Computed values

formula, system, theory, remark, "mean strain-clamped static permittivity, electronic plus ionic", "ε_min^S (static, smallest principal value)", intermediate principal component of the static permittivity tensor (clamped), maximum principal value of the clamped static dielectric tensor (constant strain)
tetragonal (P42/nmc) Hf0.25Zr0.75O2 with uncompensated vacancies on 4.69% of the O sites, "stress-free, one quasi-random Zr24Hf8O61 cell", HSE06, the same calculation in r2SCAN+rVV10 missed its lab check, 55.6, 18.6, 72.2, 76.0
tetragonal P42/nmc Hf0.5Zr0.5O2 with Ce substituting 37.5% of the cations, "unstressed, disorder represented by a single Ce12Hf10Zr10O64 quasirandom cell", HSE06, "the same calculation in r2SCAN+rVV10 missed its lab check; the tetragonal cell is distorted, and is tetragonal only on average", 33.5, 25.0, 36.7, 38.7